[r2SCAN] filled skutterudite Ru4TbP12: N(E_F) = 0.24 per eV per atom
[r2SCAN] Ga5Mn2Nb (space group I4/mmm): calculated bandgap = 0.00 eV
[r2SCAN+U] nickel selenate (space group Pmn2_1): elastic stiffness constant C44 = 53.8 GPa, elastic stiffness constant C55 = 49.6 GPa, elastic stiffness constant C66 = 50.2 GPa
[r2SCAN+rVV10] AgSbS3 (space group R-3): Pugh's ductility index (B/G) = 2.49, v_l = 3.78 km s⁻¹, transverse sound velocity = 1.94 km s⁻¹, average sound velocity = 2.17 km s⁻¹, Θ_D = 231 K, theoretical minimum κ_L = 0.54 W m-1 K-1